| crystal | space group | case | functional | result | observed |
|---|---|---|---|---|---|
| Na3Sr2TaO6 | Fddd | (103) surface | DFT (r2SCAN) | γ_surf 0.67 J/m2 | - |
| scheelite LuVO4 | - | - | hybrid DFT (HSE06) | computed min. direct gap 4.19 eV | LuVO4 (I41/amd): band gap 3.8 eV (single crystal) |
| TiTaMo4 | #65 | - | DFT (r2SCAN) | ρ 10.60 g cm⁻³; ΔE vs. competing phases -5 meV per atom; cohesive energy of the solid 6.03 eV per atom; N(E_F) 0.52 per eV per atom | - |
| chalcopyrite ZnSnAs2 | - | - | DFT (r2SCAN) | bulk modulus B_0 62 GPa | - |
| Ca10CoCr9O38(O2) | #5 | - | r²SCAN+U | E_f -2.34 eV per atom | - |
| Na2W2O7 | #51 | - | DFT (r2SCAN) | E_f -2.02 eV per atom | Na2W2O7 (Cmce): formation enthalpy -574.8 kcal/mol, or -2.266 eV/atom (298 K) |
| La2Pt8As (010) surface | #38 | - | the study of adsorption in HSE06 (starting from r²SCAN's structures) | hybrid-DFT (HSE06) adsorption energy for *H -1.05 eV | - |
| Zr2GaC | #194 | - | DFT (r2SCAN) | net spin moment 0.00 μB per atom | - |
| MgZnSiO4 | #74 | - | DFT (r2SCAN) | bulk modulus B_0 201 GPa | - |
| Zr7Sn2N6 | P-3m1 | - | DFT (r2SCAN) | E_f -1.58 eV per atom | - |
| Na2Sr(O2)2 | #122 | - | DFT (r2SCAN) | volume 15.0 Å^3/atom | - |
| CsScRu(CN)6 | #216 | - | DFT (r2SCAN) | ρ 2.35 g cm⁻³; ΔE vs. competing phases 32 meV per atom; cohesive energy of the solid 6.08 eV per atom | - |